- AlMn3Cr2 in P4/mmm, no. 123, substitutional Cu impurity at the Cr site (Cu_Cr), 1/8 substitution: r²SCAN (remark: doubtful) density of states within about 0.4 eV of the Fermi energy 0.612 states/eV per atom, spin polarization around the Fermi energy -23.05 %, M_tot per cell 22.41 μB, maximum local spin moment 3.799 μB
- ordered Hf0.6Zr0.4S1.6Te0.4 in Cm, no. 8, 2D sheet, 2-layer slab: HSE06+D3 CBM depth below vacuum 4.9 eV
- Cd4HgS4Se in R3m, (11-20) surface, 6.2 Å film: GGA-PBEsol CBM depth below vacuum 4.3 eV
- InRh2Y2 in Immm, no. 71, (010) face, t_film = 11.6 Å: HSE calculated electronic band gap 0.0 eV
- Ta5Sb in P2/m, no. 10: GGA-PBEsol calculated electronic band gap 0.0 eV
- Sc6SiSe3S2 in C2/m, no. 12, substitutional Ti impurity at the Sc site (Ti_Sc) (site 2 of 2), 1/18 substitution: r2SCAN+D3(BJ) (remark: doubtful: it includes the strain energy of another functional's geometry) ΔE_sub 1.5 eV
- Pt (platinum), Sn on a lattice site (Sn_Pt), 1/27 substitution: r²SCAN density of states within about 0.4 eV of the Fermi energy 1.283 states/eV per atom
- ordered Cd0.5Hg0.5Te in P3_121, no. 152, neutral Cu interstitial (Cu_i), 36-site supercell: HSE calculated largest energy gap near the Fermi level 1.127 eV, calculated energy of the lowest unoccupied state relative to the highest occupied state 0.000 eV
- LaPb in I41/amd, (001) surface, 22.1 Å film: r2SCAN+SOC calculated electronic band gap 0.0 eV
- SnCs2Cl4Br2 in I4/mmm, no. 139, substitutional O impurity at the Cl site (O_Cl), 1/16 substitution: HSE ΔE_sub 1.9 eV
- NiCo in P-3m1, no. 164, (10-11) face, t_film = 4.1 Å: r²SCAN density of states within about 0.2 eV of the Fermi energy 1.018 states/eV per atom, spin polarization around the Fermi energy -72.18 %, maximum local spin moment 2.071 μB
- Ta3Zr2Si4 in P2_1/c, no. 14, (010) face, t_film = 6.8 Å: HSE calculated electronic band gap 0.0 eV
- Y6PtZn5 in Cmmm: PET-MAD-S 1.6 (machine-learned potential) volume 22 Å³/atom
- Al3Ba2 in P-1, no. 2, substitutional Hg impurity at the Al site (Hg_Al) (site 1 of 2), 1/18 substitution: r²SCAN density of states within about 0.4 eV of the Fermi energy 0.549 states/eV per atom
- CrMo in Pm-3m, no. 221, (110) face, t_film = 10.5 Å: HSE12s E_vac − EF 4.7 eV
- SrAu2ZnGa in I-4m2, (100) surface, 6.4 Å film: GGA-PBEsol (remark: doubtful) density of states within about 0.2 eV of the Fermi energy 0.446 states/eV per atom
- ordered W0.6Mo0.4S2 in Cm, no. 8, 2D sheet, thickness 1 layer: PET-OMAD-S+D3(BJ) (machine-learned potential) cleavage energy Ecl 0.9 J/m²
- CuCaF6 in R-3, no. 148, neutral missing Ca atom (v_Ca), 32-site supercell: r²SCAN density of states within about 0.4 eV of the Fermi energy 0.309 states/eV per atom, spin polarization around the Fermi energy 68.24 %, M_tot per cell 2 μB, maximum local spin moment 0.726 μB
- Fe2Si (diiron silicide) in P-3m1, no. 164: GGA-PBEsol density of states within about 0.2 eV of the Fermi energy 0.572 states/eV per atom, spin polarization around the Fermi energy 54.58 %, maximum local spin moment 2.552 μB
- HfBa2Se4 in P2_1/m, no. 11, substitutional Ta impurity at the Hf site (Ta_Hf), 1/4 substitution: GGA-PBEsol (remark: doubtful: the moment doesn't fit the electron count, so bands are partly filled on this k-mesh) calculated largest energy gap near the Fermi level 1.734 eV, calculated energy of the lowest unoccupied state relative to the highest occupied state 0.000 eV
- VMo2CrN4 in P-6m2, (11-20) surface, 5.5 Å film: mBEEF density of states within about 0.2 eV of the Fermi energy 0.576 states/eV per atom
- Zn2Au2YSr in C2/m, no. 12: SOGGA11 density of states within about 0.4 eV of the Fermi energy 0.652 states/eV per atom
- AuNaSe2 in P2_1/c, no. 14: HISS calculated smallest valence-to-conduction band gap at the same k-point 1.996 eV
- Ag3Sc2 in I4/mmm, no. 139: vdW-DF-C09 density of states within about 0.4 eV of the Fermi energy 0.716 states/eV per atom